Computed values

clean (110) facet of Mo, inhibitor layer of hexanethiol (bound by HexSH → C6H13S* + ½ H2), simulation cell cross-section 1.54 nm² / optB88-vdW//r2SCAN+rVV10 (remark: r2SCAN+rVV10 missed its lab check on layers' densities and losses) / saturation coverage, until sites run out or further molecules gain over 2.0 eV less than the first: 5.9 molecules per nm²
non-crystalline RuO2 skin on Ru(0001) carrying 3.8 OH groups per nm² (native oxide of ruthenium, modelled), reaction C4H9S* → C4H9* + S* at a full inhibitor layer of butanethiol (bound by BuSH + OH* → C4H9S* + H2O; 3.8 per nm²), simulation cell cross-section 1.57 nm² / optB88-vdW//r2SCAN+rVV10 (remark: r2SCAN+rVV10 missed its lab check on layers' densities and losses; its electronic state is in doubt; one patch of a glass that a learned potential made) / activation barrier: 1.42 eV